Formula & Symmetry & Functional & Result \\
\hline
sinoite (Si2ON2) & - & r²SCAN & Si a-axis RMS displacement at 298 K 0.057 angstrom; rms displacement u_rms of Si along [010] at T = 298 K 0.053 angstrom; rms displacement of Si along c at 298 K 0.052 angstrom; O a-axis RMS displacement at 298 K 0.057 angstrom; rms displacement u_rms of O along [010] at T = 298 K 0.089 angstrom; rms displacement of O along c at 298 K 0.092 angstrom \\
Ba3In2P4 & C2/c, No. 15 & r2SCAN with spin–orbit coupling & intrinsic carrier density at 900 K 1.6e+16 per cm³ \\